| compound | symmetry | theory | result |
|---|---|---|---|
| KLiPbS2 | C2/m | r²SCAN+rVV10 shifted to the HSE06 gap | long-wavelength refractive index 2.25; electronic dielectric constant 5.06; real refractive index (589 nm) 2.41; birefringence in the long-wavelength limit 0.047; birefringence Δn at 589 nm 0.071; energy at which direct absorption first reaches 1 per micrometre 2.67 eV |
| C14H8Cl2N4 | P21/c | r²SCAN+rVV10 shifted to the HSE06 gap | long-wavelength refractive index 1.87; electronic dielectric constant 3.48; real refractive index (589 nm) 1.93; birefringence in the long-wavelength limit 0.409; birefringence Δn at 589 nm 0.468; Abbe number Vd 16 |
| Cs2Li4BiAs | Pmm2 | r²SCAN+rVV10 shifted to the HSE06 gap | long-wavelength refractive index 2.53; electronic dielectric constant 6.41; real refractive index (589 nm) 3.10; birefringence in the long-wavelength limit 0.044; birefringence Δn at 589 nm 0.351; energy at which direct absorption first reaches 1 per micrometre 1.76 eV |
| BiMnTeO₆ | P2₁/c | r²SCAN+U shifted to the HSE06 gap | long-wavelength refractive index 2.14; electronic dielectric constant 4.56; real refractive index (589 nm) 2.21; birefringence in the long-wavelength limit 0.081; birefringence Δn at 589 nm 0.093; Abbe number Vd 17 |
| Ni₂CrO₂(BO₃) ludwigite | - | r²SCAN+U shifted to the HSE06 gap | long-wavelength refractive index 1.99; electronic dielectric constant 3.97; real refractive index (589 nm) 2.03; birefringence in the long-wavelength limit 0.052; birefringence Δn at 589 nm 0.059; Abbe number Vd 35 |
| LaNbPt₂Sn₂ | Pmn2₁ | r²SCAN shifted to the HSE06 gap | long-wavelength refractive index 4.46; electronic dielectric constant 19.9; real refractive index (589 nm) 5.41; birefringence in the long-wavelength limit 0.125; birefringence Δn at 589 nm 0.374; energy at which direct absorption first reaches 1 per micrometre 1.13 eV |
| Y2MgRhO6 | R3 | r²SCAN shifted to the HSE06 gap | long-wavelength refractive index 2.32; electronic dielectric constant 5.37; real refractive index (589 nm) 2.09; birefringence in the long-wavelength limit 0.275; birefringence Δn at 589 nm 1.098; energy at which direct absorption first reaches 1 per micrometre 1.67 eV |
| Tl₃Ge₂Br₇ | I4/mmm | r²SCAN+rVV10 shifted to the HSE06 gap | long-wavelength refractive index 2.62; electronic dielectric constant 6.88; real refractive index (589 nm) 2.83; birefringence in the long-wavelength limit 0.205; birefringence Δn at 589 nm 0.063; energy at which direct absorption first reaches 1 per micrometre 1.30 eV |
| Na₃Li(CO₃)₂ | C2/m | r²SCAN shifted to the HSE06 gap | long-wavelength refractive index 1.55; electronic dielectric constant 2.39; real refractive index (589 nm) 1.56; birefringence in the long-wavelength limit 0.162; birefringence Δn at 589 nm 0.170; Abbe number Vd 65 |
| AcIF₂ | P-3m1 | r²SCAN shifted to the HSE06 gap + SOC | long-wavelength refractive index 1.89; electronic dielectric constant 3.56; real refractive index (589 nm) 1.93; birefringence in the long-wavelength limit 0.017; birefringence Δn at 589 nm 0.016; Abbe number Vd 31 |
| K₂PaMoO₆ | I4/mmm | r²SCAN shifted to the HSE06 gap | long-wavelength refractive index 2.21; electronic dielectric constant 4.90; real refractive index (589 nm) 2.35; birefringence in the long-wavelength limit 0.056; birefringence Δn at 589 nm 0.256; energy at which direct absorption first reaches 1 per micrometre 1.93 eV |
| KMgNiAtO6 | P312 | r²SCAN+U shifted to the HSE06 gap | long-wavelength refractive index 1.83; electronic dielectric constant 3.35; real refractive index (589 nm) 1.90; birefringence in the long-wavelength limit 0.177; birefringence Δn at 589 nm 0.222; energy at which direct absorption first reaches 1 per micrometre 2.82 eV |
| Gd₅Y₁₁O₂₄ | P1 | r²SCAN shifted to the HSE06 gap | long-wavelength refractive index 1.91; electronic dielectric constant 3.64; real refractive index (589 nm) 1.94; birefringence in the long-wavelength limit 0.000; birefringence Δn at 589 nm 0.000; Abbe number Vd 43 |
| Li5CeTe4 | Immm | r²SCAN+rVV10 shifted to the HSE06 gap | long-wavelength refractive index 2.27; electronic dielectric constant 5.17; real refractive index (589 nm) 2.41; birefringence in the long-wavelength limit 0.108; birefringence Δn at 589 nm 0.155; energy at which direct absorption first reaches 1 per micrometre 2.86 eV |
| Hf2ZrSe6 | C2/m | r²SCAN+rVV10 shifted to the HSE06 gap | long-wavelength refractive index 3.09; electronic dielectric constant 9.57; real refractive index (589 nm) 4.28; birefringence in the long-wavelength limit 0.582; birefringence Δn at 589 nm 1.502; energy at which direct absorption first reaches 1 per micrometre 1.94 eV |
| Cs₃BiO₃ | P2₁3 | r²SCAN+rVV10 shifted to the HSE06 gap | long-wavelength refractive index 1.88; electronic dielectric constant 3.55; real refractive index (589 nm) 1.94; Abbe number Vd 21; energy at which direct absorption first reaches 1 per micrometre 4.33 eV; computed energy difference ΔE (absorption onset minus band gap) 0.04 eV |